Simulation summary

At the ωB97M-V/SMD//B3LYP-D4 with no outer waters level, the aqueous equilibrium [Sc(H2O)7]³⁺ + F⁻ ⇌ [ScF(H2O)5]²⁺ + 2 H2O (remark: this method missed its lab check; the method's mean absolute error on like measurements is 8.1 log units) shows a log K for binding at 25 °C of 25.5 and a standard reaction Gibbs energy at 25 °C of -145.5 kJ/mol.
According to r2SCAN+rVV10, the reaction CH3* + H* → CH4(g) (recombinative desorption) at two neighbouring top atoms (Ga-CH3 and Ga-H) on otherwise H-terminated GaN(0001) with one Sc atom substituted at the nearest equivalent top-layer site not bonded to the reaction site (H coverage of 3/4 monolayer, surface supercell of 1.05 nm²) (remark: this method missed its lab check on barriers; the surface rearranged as it relaxed) has a barrier height of 3.59 eV and a ΔE‡_rev (adsorbed products) of 0.51 eV.
At the r2SCAN ΔSCF on HSE06 geometries level, a Si atom (bonded to 4 O at 1.57 to 1.81 Å; 0.0 Å from the defect's centre; 4.0 Å into the amorphous SiO2 from the interface) at a Si dangling bond (backed by three O) (charge +1; 4.0 Å into the amorphous SiO2 from the interface) in a stack of SiO2/Si(110) (remark: atoms' shifts narrowly missed their lab check; one small model of the interface; atoms move off their sites; a final state kept from drawing electrons into an empty level; the frozen core made Si's shifts 12% too large in test molecules; includes this model's interface dipole) shows a Si 2p XPS chemical shift from the mean binding energy inside the defect-free silicon of 5.31 eV.
According to HSE06 hybrid DFT, Hf0.5Zr0.5O2 in the monoclinic P21/c phase, Sc substituting on 6.25% of cation sites and F on 3.12% of anion sites (σ = 0, single SQS configuration, Hf15Zr15Sc2O62F2) (remark: not checked against measurements) has a computed VBM–CBM gap (counting any defect levels) of 5.50 eV.
According to transition-state theory on RPBE with r2SCAN+rVV10's prefactor, a single Os adatom on Os(0001) (remark: the same calculation in r2SCAN+rVV10 missed its lab check on barriers) has a hopping rate per path in the easiest direction at 25 °C of 0.51 s⁻¹, a hopping rate per path in the easiest direction at 100 °C of 200 s⁻¹, a hopping rate per path in the easiest direction at 250 °C of 170000 s⁻¹ and a hopping rate per path in the easiest direction at 400 °C of 7.4e+06 s⁻¹.
According to HSE06 hybrid DFT, Zr_W with an adjacent Se vacancy in freestanding single-layer 2H-WSe2 (remark: not checked against measurements) has a formation energy when neutral (from hcp Zr, bcc W and solid Se) of 1.72 eV.
At the B3LYP-D4/C-PCM level, the third intermediate in the aqueous cleavage of the Si-N bond of Si(NH2)3-NHSi(CH3)3 (a cluster model of SiCN) by HF2⁻ (3 further explicit waters, etchant at 1 mol/L, associative path; at this point: adduct) shows a d(Si–N) for the bond to the leaving group of 2.038 Å, a new Si–F bond length of 1.732 Å and an angle of the new bond relative to the bond to the leaving group of 178 degrees.
According to ωB97M-V/C-PCM//B3LYP-D4, the aqueous reaction HF + Si(OH)2(CH2Cl)(OSiH3) → SiH3(OH) + SiF(OH)2(CH2Cl) (undissociated molecules at 1 mol/L in pure water, no explicit solvent) (remark: checked against only a few measurements) has a ΔG_rxn at 25 °C of -24.3 kJ/mol.
According to transition-state theory on optB88-vdW//r2SCAN+rVV10, the reaction OH* + BuSH → SBu* + H2O (BuSH = butanethiol) on OH-terminated hexagonal La2O3(0001) at a coverage of 10.0 OH nm⁻² (1.20 nm² periodic slab, gas held at 10 Pa) (remark: r2SCAN+rVV10 missed its lab check on sticking probabilities; an upper limit; includes a rearrangement of the surface; no saddle was found; the slab has a lower form; the surface has many forms, and lower ones may exist) has a log10(r_net / s⁻¹) per site at 150 °C, competing reactions neglected of 4.4, a log10(r_net / s⁻¹) per site at 250 °C, competing reactions neglected of 4.2, a log10(r_net / s⁻¹) per site at 350 °C, competing reactions neglected of 4.0 and a log10(r_net / s⁻¹) per site at 450 °C, competing reactions neglected of 3.9.
According to HSE06 (relaxed in HSE06), V_O in amorphous Ga-Zn-O (Ga:Zn = 5:1 at. ratio) (174-atom cell, configuration 2) (remark: a learned potential made the glass; not checked against measurements) has a percolation threshold energy for long-range hopping above the most stable site, charge state +2 of 1.76 eV.
At the r2SCAN meta-GGA level, an O atom (bonded to 1 In and 2 Ga; 3.05 Å from the defect) at an O vacancy (charge 0; the missing O was bonded to 2 In and 2 Zn; nearest metals In at 1.7 Å, In at 2.2 Å, Zn at 2.2 Å, Zn at 2.6 Å and In at 3.4 Å) in amorphous mixed oxide of indium, gallium and zinc in the atomic proportions 4:2:3 (remark: not checked against measurements; a learned potential made the glass; with the core hole its sign may differ) shows an O 1s XPS binding energy shift (initial-state approximation) referenced to the mean of all O sites in the defect-free film of 0.07 eV and an initial-state contribution to the O 1s binding energy shift, referenced to the same atom with no defect present of -0.30 eV.
According to rev-vdW-DF2, the band of the symmetric C-H stretch of CH2 bonded to two C (mixed with the symmetric C-H stretch of CH2 bonded to C and Si; one mode per cell) at the reacting site after the step Si-H* + Si(nPr)Cl3 → Si-Si(nPr)Cl2* + HCl on Si(100)-(2×1):H with one H bonded to each Si of every dimer (1.2 nm² supercell) (remark: the product may have lower forms) has an average length of the stretching bonds of 1.107 Å.
According to r2SCAN meta-GGA, Cu_W at the (103)[010] symmetric tilt grain boundary in C11b WSi2 (substitutional at a W site 2.0 Å from the GB plane, one solute per 1.00 nm²) (remark: not checked against measurements) has a segregation energy E_seg (zero: solute substituting in bulk WSi2, negative: bound) of -0.88 eV.
At the ωB97M-V//ωB97X-D3(BJ) level, gaseous SnCl4(OH2) (name: aquatetrachlorotin) (remark: not checked against measurements) shows a vertical ionization potential of 11.38 eV, an adiabatic IE of 10.30 eV, a VEA of 1.06 eV, an adiabatic electron affinity for forming the anion as weakly bound fragments of 2.48 eV and a VDE of the anionic complex of weakly interacting fragments of 4.07 eV.
At the r2SCAN meta-GGA level, a-In-Ga-Zn-O (In:Ga:Zn = 1:4:1) containing an O_i defect (at a site where it rests at charge 0 as a peroxide ion, with O bonded to Ga at 1.91 Å, Zn at 1.94 Å, and O bonded to Ga at 1.86 Å, In at 2.26 Å) (remark: a learned potential made the glass; not checked against measurements, and a related check on crystals missed; a single hole may be bound too weakly; one site in one model) shows a (2−/−) CTL below the CBM of 1.40 eV and a (2−/−) CTL above the VBM of 0.43 eV.
At the RPBE on rescaled rev-vdW-DF2 geometries level, outward diffusion of O at the Si-terminated IrSi(011) surface (axes b < a < c, 1.3 O atoms/nm², from its most stable site 2.15 to 4.3 Å deep to that up to 2.15 Å deep) (remark: not checked against measurements; a whole plane shifted sideways, so it may depend on the slab's size) shows an E_a (overall, without ZPE) of 0.50 eV.
At the transition-state theory on ωB97M-V//r2SCAN+rVV10 level, the reaction O-[C3H9Si]* + Hf(MeCp)2Me(OMe) → O-Hf(MeCp)2(OMe)* + [C3H9Si]Me (Hf(MeCp)2Me(OMe) = methoxo(methyl)bis(methylcyclopentadienyl)hafnium) at a full inhibitor layer of (dimethylamino)trimethylsilane (bound by SiMe3(NMe2) + H* → SiC3H9* + C2H7N; 2.5 per nm²), less one molecule per cell, on amorphous HfO2 with 6.7 OH per nm² (1.19 nm² cell, gas at 10 Pa) (remark: not checked against measurements; an unconfirmed saddle; one patch of a glass that a learned potential made; with estimated vibrations) shows a log10 of the first-order rate constant for reaction of the adsorbed species, in s⁻¹, at 250 °C of -20.2.
At the HSE06 hybrid DFT level, 1T-PtS2 (monolayer, free-standing), defect: Sb adatom (remark: such sites, shapes and spins missed their lab check) shows a total spin magnetization for charge state +2 of 1 μ_B, a nearest-neighbor distance of the Sb atom (to S) in the +2 charge state of 2.53 Å, a height of antimony above the surface atomic plane of the 2D layer (charge state +2) of 1.93 Å, a Bader charge on Sb (q = +2) of 1.08 e, a total spin magnetization for charge state +1 of 2 μ_B and a nearest-neighbor distance of the Sb atom (to S) in the +1 charge state of 2.47 Å.
According to transition-state theory on rev-vdW-DF2//r2SCAN+rVV10, methoxo(methyl)bis(methylcyclopentadienyl)hafnium adsorbed on OH-terminated amorphous SiO2 (4.1 OH nm⁻²) (1.45 nm² periodic slab, gas held at 10 Pa) (remark: not checked against measurements; one patch of a glass that a learned potential made; the reference surface relaxed to a lower form; the slab has a lower form) has a log10 θ_eq of the intact molecule at 250 °C, neglecting reactions of -2.8.
At the harmonic transition-state theory on RPBE//rev-vdW-DF2 level, the surface reaction NH2N_ads → NHN_ads + H_ads on single-crystal Mo(110) shows a log10 k_f(200 °C) in s⁻¹ of 4.0, a log10 k_f(300 °C) in s⁻¹ of 5.7, a log10 k_f(400 °C) in s⁻¹ of 6.8 and a 300 °C reverse rate constant per site at unit coverages, log10(k/s⁻¹) of -0.4.
According to DD-PBE0, an interstitial O2 in amorphous InGaZnO_x (In:Ga:Zn = 5:1:6) (adjacent to a void, where the charge 0 state is a triplet O2 molecule with no metal bound to either O) (remark: a learned potential made the glass; not checked against measurements, and a related check on crystals missed; one site in one model) has a (−/0) CTL below the CBM of 1.11 eV.
According to transition-state theory on rev-vdW-DF2//r2SCAN+rVV10, (2,4-dimethylpentadienyl)(ethylcyclopentadienyl)ruthenium adsorbed on a full inhibitor layer of butylphosphonic acid (bound by BuPO3H2 → PC4H10O3* + ½ H2; 5.6 per nm²), less one molecule per cell, on pristine TiN(100) (1.78 nm² periodic slab, gas held at 10 Pa) (remark: not checked against measurements; with estimated vibrations) has a log10 θ_eq of the intact molecule at 250 °C, neglecting reactions of -10.0.
At the BEEF-vdW on rescaled rev-vdW-DF2 geometries level, I in place of one Ti atom in the top plane of the Ti(0001) surface (I relaxes off the site) (remark: the same calculation in rev-vdW-DF2 missed its lab check on pure metals; magnetic, but relaxed without spin; metastable, as a structure with a displaced host atom lies lower) shows an E_sub (I from HI(g) − ½H2(g), Ti to Ti(s)) of -2.14 eV.
According to r2SCAN+rVV10, Si_Ga point defect in suspended monolayer GaSe (remark: a lower bound, as the guest's own compounds aren't counted; not checked against measurements) has an E_f (q = 0, Ga-rich, μ_Si = μ(diamond-structure Si)) of 2.12 eV and an E_f (q = 0, Se-rich, μ_Si = μ(diamond-structure Si)) of 0.86 eV.
At the PBEsol on HSE06 geometries level, the N_{O}–V_{O} pair in rutile GeO2 (charge +2, spin 1/2, about C2v symmetry, nucleus: O with 3 Ge at 1.76 to 1.90 Å, 2.99 Å from the atom with the most spin, mean of 2 alike) shows an isotropic part of the ¹⁷O hyperfine tensor of 0.76 MHz, an A_dip(¹⁷O) (A∥ = A_iso + 2A_dip) of -0.03 MHz, a ¹⁷O NQCC of 7.52 MHz and a N↑ − N↓ in the atom's Voronoi cell of -0.001 electrons.
According to HSE06 (partly with r2SCAN force constants) + T-matrix and Boltzmann transport, a Fe_{Zn} center in GaInZnO4 (space group R3m) (ordered model, q = +1, spin moment 5 μ_B, without phonon-carrier scattering, n_def = 1×10²⁰ cm⁻³) (remark: the same calculation in r2SCAN missed its lab check on dopants that give free carriers; the defect's scattering is probably a little low; leaves out scattering by the defect's spin or reorientation; the real, disordered material conducts heat much less well) has a ⟨τ_ph-def⁻¹⟩ at 0.5 THz of 0.0031 ns⁻¹, a ⟨τ_ph-def⁻¹⟩ at 1 THz of 0.047 ns⁻¹, a ⟨τ_ph-def⁻¹⟩ at 1.5 THz of 0.28 ns⁻¹, a ⟨τ_ph-def⁻¹⟩ at 2 THz of 1.3 ns⁻¹, a ⟨τ_ph-def⁻¹⟩ at 3 THz of 15 ns⁻¹ and a ⟨τ_ph-def⁻¹⟩ at 4 THz of 15 ns⁻¹.
According to ωB97M-V//r2SCAN+rVV10, the reaction Zr(hfac)3* + F* + Hhfac(g) → Zr(hfac)4* + HF(g) at the added Zr atom (originally bonded to 6 F) on β-ZrF4(100) bearing one additional ZrF4 unit (surface unit cell of 1.54 nm²) (remark: not checked against measurements; a state may be metastable; crowded by its periodic images) has a ΔE of ligand uptake of 0.42 eV.
At the B3LYP-D4/C-PCM level, the oxidative attack of peracetic acid on the Si–Ge bond of SiH(SiH3)2–GeH3 (a cluster mimicking SiGe) in aqueous medium (extra explicit H2O: 3, etchant: 1 mol/L, mechanism: one-step oxidation) (remark: this method missed its lab check; ωB97M-V's barriers for Ge and SiGe are far above those from measured etch rates) shows a free energy rise between the two structures that determine the ωB97M-V barrier (25 °C) of 116.6 kJ/mol.
According to r2SCAN+rVV10, the etch step (*N)3Si(NH2) + HF(g) + NH3(g) → (*N)3SiF + NH3(g) + NH3(g) (HF replacing NH2, with NH3 as the proton's relay) on amorphous Si3N4 with 4.3 NH2 and 4.3 NH per nm² (at the Si that starts bonded to N at 1.72, N at 1.75, N at 1.77 and N at 1.77 Å, whose 1.72 Å bond breaks, 1.16 nm² cell) (remark: its edge-sharing tetrahedra may be unusually reactive; one patch of a glass that a learned potential made; one site of one small amorphous model; the surface is metastable, as it has a lower form) has a ΔE_ZPE (separated reactants → separated products) of 0.04 eV.
At the r2SCAN-D4//ωB97X-D3(BJ) level, the gas-phase dissociative ionization e⁻ + NiCpH → NiH⁺ + Cp + 2 e⁻ (remark: not checked against measurements) shows an E_th (thermochemical, 0 K) of 11.62 eV.
According to HSE06 on r2SCAN geometries, a Zn atom (bonded to 4 O; 2.88 Å from the defect) at interstitial H (charge -1; as a hydroxyl; nearest metals Zn at 2.3 Å, Ga at 2.4 Å, Zn at 2.9 Å, In at 2.9 Å and Ga at 3.0 Å) in amorphous mixed oxide of indium, gallium and zinc in the atomic proportions 1:2:1 (remark: such values missed their lab check; a learned potential made the glass; metals trap two of the electrons, and in HSE06 such forms are almost never as stable as charge +1; includes a lasting rearrangement of the glass) has a ⁶⁷Zn quadrupole coupling constant (C_Q) of 25.7 MHz.
According to transition-state theory on PBEsol with r2SCAN+rVV10's prefactor, a single Cu adatom on clean AlN(10-10) (remark: the same calculation in r2SCAN+rVV10 missed its lab check on barriers) has a hopping rate per path in the easiest direction at 25 °C of 39000 s⁻¹, a hopping rate per path in the easiest direction at 100 °C of 1.6e+06 s⁻¹, a hopping rate per path in the easiest direction at 250 °C of 1.1e+08 s⁻¹ and a hopping rate per path in the easiest direction at 400 °C of 1.2e+09 s⁻¹.